Computed values

| compound | symmetry | functional | mean atomic volume [A^3/atom] |
|---|---|---|---|
| SnGeSb2S5 | R3m | vdW-DF3-opt1 | 23.5 |
| Cd2Sn2P3Sb | C2 | PET-OMat-S (machine-learned potential) | 28.5 |